compound & symmetry & case & method & remark & result \\
\hline
CaRuSn(100) slab & P4/nmm & 6.8 Å film & HISS & doubtful & WF 3.53 eV \\
Zr3O & P6322 & - & r²SCAN & - & ΔH$_f$ -1.55 eV/atom \\